First-principles data

Formula	Case	Theory	Remark	Result
fluorinated wurtzite ZnO(10-10), with 11.9 F per nm²	C atom (in CHO2; bonded to H and 2 O) of reacted HCOOH (split into CHO2 (on Zn) and H (on O)), coverage 0.75 per nm²	PBEsol ΔSCF on r2SCAN+rVV10 geometries	not checked against measurements; the surface is metastable, as it has a lower form; other products may be lower; less sure, as electrons probably drifted into a level that the hole pulls down	core-level C 1s binding-energy shift (relative to C bonded to H and 2 O in gaseous HCOOH) -0.69 eV
1/2 Ta$_{2}$Cl$_{10}$(s) → TaCl$_{5}$(g)	molecular solid, space group: C2/m, formula units per primitive cell: 3	rev-vdW-DF2	this method missed its lab check on differences between like compounds; this functional's sublimation energies depend on the pseudopotentials	static sublimation energy (no vibrations) 88.9 kJ/mol; sublimation enthalpy at 298 K 84.0 kJ/mol